Formula & System & Functional & Remark & Mean optical permittivity \\
\hline
polar Pca2₁ Hf$_{0.5}$Zr$_{0.5}$O$_{2}$ containing Al on 6.25% of cation sites together with compensating O-site vacancies on 1.56% of O sites & zero pressure, one Hf$_{15}$Zr$_{15}$Al$_{2}$O$_{63}$ SQS & DFT (r2SCAN) & not checked against measurements & 4.76 \\
charge-compensated Mo-doped polar orthorhombic HfO$_{2}$ (Pca2_1) with Mo on 6.25% and vacancies on 3.12% of the cation sites & zero pressure, one Hf$_{29}$Mo$_{2}$O$_{64}$ SQS & DFT (r2SCAN) & not checked against measurements & 4.91 \\
tetragonal P42/nmc Hf$_{0.5}$Zr$_{0.5}$O$_{2}$ with Eu substituting 18.8% of the cation sites and charge-compensating vacancies on 4.69% of the O sites & zero pressure, one Hf$_{13}$Zr$_{13}$Eu$_{6}$O$_{61}$ SQS & DFT (LDA) & not checked against measurements; the tetragonal cell is distorted, and is tetragonal only on average; nearer to cubic than to tetragonal & 5.19 \\
tetragonal (P42/nmc) Hf0.5Zr0.5O2 with Sb on 18.8% of the cation sites and compensating vacancies on 4.69% of the O sites & stress-free, one quasi-random Hf13Zr13Sb6O61 cell & r2SCAN+rVV10 & not checked against measurements; the tetragonal cell is distorted, and is tetragonal only on average; the cell is held, and may deform if free & 5.22 \\